First-principles data

With HSE06+D3(BJ), we obtain for Sc₄YAlN₆ (No. 12) a theoretical smallest direct gap of 1.690 eV.

With r2SCAN, we obtain for Ba₂SrTi₃O₉ (No. 6) a theoretical smallest direct gap of 3.195 eV.

With HSE06, we obtain for AlB₅N₆ (No. 187) a theoretical smallest direct gap of 4.673 eV.

Calculations on wolframite-type ZnWO₄ (-1.5% axial strain in the [100] direction) with WC yield a theoretical smallest direct gap of 2.832 eV.

Calculations on HfSnSi2O8 (I-4m2) (-3.6% biaxial strain in the (001) plane, other dimensions held) with PBEsol yield a theoretical smallest direct gap of 3.708 eV.

In the lab, CuAlTe2 (I-42d) shows a band gap of 2.06 eV (chalcopyrite, 300 K). With HSE06, we obtain for CuAlTe₂ (No. 122) a theoretical smallest direct gap of 2.123 eV.

With GW (G₀W₀@PBEsol), we obtain for WN₂ (No. 194) a theoretical smallest direct gap of 2.162 eV.

Calculations on a two-dimensional (2D) nanosheet of BiSbS₃ with PBE0@PBE yield a theoretical smallest direct gap of 2.037 eV.